Calculated properties

vacancy-compensated Ba-doped Hf0.5Zr0.5O2 (monoclinic, P21/c) with 3.12% Ba on cation sites and 1.56% vacancies on O sites, coherent with the (001) plane of the polar phase at +2% biaxial strain, in its own most stable orientation, one SQS supercell (Zr16Hf15BaO63)
functional: GGA-PBEsol
remark: not checked against measurements
mean static permittivity (at fixed strain): 19.7
static permittivity normal to the film (at fixed strain, with its long axis in the film's plane and its twofold axis in the film's plane): 22.1
mean optical permittivity: 5.09
lowest principal static permittivity (at fixed strain): 16.7
middle principal static permittivity (at fixed strain): 20.3
highest principal static permittivity (at fixed strain): 22.1

t-phase Hf0.5Zr0.5O2 (P42/nmc) with 3.12% Zn (cation-site basis) and 1.56% compensating O vacancies (O-site basis), coherent with the (001) plane of the polar phase at -2% biaxial strain, in its own most stable orientation, one SQS supercell (Zr16Hf15ZnO63)
functional: GGA-PBEsol
remark: the same calculation in r2SCAN+rVV10 missed its lab check; functionals disagree widely
mean static permittivity (at fixed strain): 51.6
static permittivity normal to the film (at fixed strain, with its fourfold axis along the film's normal): 20.1
lowest principal static permittivity (at fixed strain): 20.1
middle principal static permittivity (at fixed strain): 56.4
highest principal static permittivity (at fixed strain): 78.2